DFT results

compound & symmetry & case & theory & remark & result \\
\hline
Au3In2Sn & - & (010) film, about 8 Å thick (on the ordered crystal's own axes) & HSE06 & doubtful & DOS within ~0.2 eV of E$_F$ 0.319 states/eV per atom \\
orthorhombic Fe$_3$Ni$_2$(100) slab & No. 53 & slab thickness = 6.0 Å & r²SCAN & - & DOS within ~0.2 eV of E$_F$ 0.943 states/eV per atom; spin polarization ratio near the Fermi energy -72.06 %; maximum spin magnetic moment on a single atom 2.955 μB \\
LuLaO2 & R-3m & - & HSE06 & - & DOS within ~0.2 eV of E$_F$ 0.137 states/eV per atom \\
trigonal ZrNbCAs(11$\bar{2}$0) slab & No. 164 & slab thickness = 8.4 Å & r²SCAN & - & DOS within ~0.2 eV of E$_F$ 0.302 states/eV per atom \\
orthorhombic Pd$_5$NiGeSi$_2$(010) slab & No. 38 & slab thickness = 22.5 Å & HSE06 & - & DOS within ~0.2 eV of E$_F$ 0.166 states/eV per atom \\
tetragonal Zr$_2$TiGe$_2$(101) slab & No. 127 & slab thickness = 11.6 Å & HSE06 & - & DOS within ~0.2 eV of E$_F$ 0.619 states/eV per atom \\
Mn2Co3Si & Cmmm & (010) surface, 11.9 Å film & PBEsol & - & DOS within ~0.2 eV of E$_F$ 0.675 states/eV per atom; spin polarization ratio near the Fermi energy 46.84 %; maximum spin magnetic moment on a single atom 3.447 μB \\
tetragonal Pt$_4$Pd$_3$Sb(100) slab & No. 139 & slab thickness = 6.0 Å & HSE06 & - & DOS within ~0.2 eV of E$_F$ 0.592 states/eV per atom \\
Ti6CSb2 & Fm-3m & (101) surface, 9.6 Å film & r²SCAN & - & DOS within ~0.2 eV of E$_F$ 1.098 states/eV per atom \\
Mg4La2PtAg & Amm2 & - & rMGGAC & - & DOS within ~0.2 eV of E$_F$ 0.470 states/eV per atom \\
tetragonal LaSc$_2$Ni(110) slab & No. 123 & slab thickness = 11.4 Å & PBEsol & - & DOS within ~0.2 eV of E$_F$ 1.345 states/eV per atom \\
cubic TiFeCoGa & No. 216 & - & LDA & - & DOS within ~0.2 eV of E$_F$ 0.210 states/eV per atom; Fermi velocity averaged over the Fermi surface 2.327 10⁵ m/s \\
trigonal In$_3$SbTe$_2$(10$\bar{1}$0) slab & No. 164 & slab thickness = 3.7 Å & PBEsol & doubtful & DOS within ~0.2 eV of E$_F$ 0.525 states/eV per atom \\
monoclinic WTaAs$_3$ & No. 12 & - & HSE12s & - & DOS within ~0.2 eV of E$_F$ 0.302 states/eV per atom \\
tetragonal Ir$_4$Rh & No. 87 & - & v2-sregTM & - & DOS within ~0.2 eV of E$_F$ 1.002 states/eV per atom \\
monoclinic Sr$_2$AuCu(100) slab & No. 11 & slab thickness = 11.5 Å & vdW-DF & - & DOS within ~0.2 eV of E$_F$ 0.482 states/eV per atom \\